reaction Ru(CH3)Cp(CO)2(g) + (CH3)3CNH2(g) → Ru(s) + 9/2 C2H4(g) + HCN(g) + 2 CO(g); ωB97M-V with measured sublimation enthalpies (remark: this method missed its lab check); enthalpy of reaction at 298 K: 4.59 eV
Mo(C6H6)2 (g) + 9 CH3OH (g) = Mo (s) + 9 CO (g) + 12 CH4 (g); ωB97M(2) with measured sublimation enthalpies (remark: the same calculation in ωB97M-V missed its lab check); enthalpy of reaction at 298 K: -4.01 eV
reaction Rh(CH2CHCHCH2)Cp(g) + 1/4 CH3CH2OH(g) → Rh(s) + CpH(g) + CH2CHCHCH2(g) + 1/4 CH2CO(g); ωB97M-V with measured sublimation enthalpies (remark: this method missed its lab check); enthalpy of reaction at 298 K: 0.00 eV
reaction 1/2 [IrCl3]2(g) + 3 HCOOH(g) → Ir(s) + 3 CO2(g) + 3/2 H2(g) + 3 HCl(g); ωB97M-V with measured sublimation enthalpies (remark: this method missed its lab check); enthalpy of reaction at 298 K: -2.72 eV
reaction Ni(CH2CHCH2)Cp(g) + 2 SiH3N(CH3)2(g) → NiSi2(s) + CpH(g) + CH3CHCH2(g) + 2 HN(CH3)2(g) + H2(g); ωB97M-V with measured sublimation enthalpies and rev-vdW-DF2's formation energy of the solid (remark: this method missed its lab check); enthalpy of reaction at 298 K: -2.24 eV